First-principles data

When cubic antiperovskite Ca3NBi is calculated with PBE, the calculated direct gap Eg,dir is 0.343 eV.

We ran LDA (VWN) on HfGeO4 in Cmmm and found that its calculated direct gap Eg,dir is 1.363 eV.

When SrAl2HfO6 in R32 is calculated with HSE06@PBE, the calculated direct gap Eg,dir is 5.641 eV.

When ZrHf2S6 in P-3m1 is calculated with optB88-vdW, the calculated direct gap Eg,dir is 1.512 eV.

When SnMg2SiN4 in I-4 (under biaxial strain of -3% in the (001) plane) is calculated with PBE, the calculated direct gap Eg,dir is 2.521 eV.

When Sb2Se3 in C2/m is calculated with r²SCANh (remark: doubtful: the step to a band edge, which was taken from another method's bands, may not hold here), the calculated direct gap Eg,dir is 0.666 eV. When Sb2Se3 (Pnma) is measured, the smallest direct gap is 1.22 eV.

When ZnSiN2 in R3m is calculated with PBE, the calculated direct gap Eg,dir is 0.583 eV.

We ran LAK on CaC2-type barium peroxide and found that its calculated direct gap Eg,dir is 2.824 eV.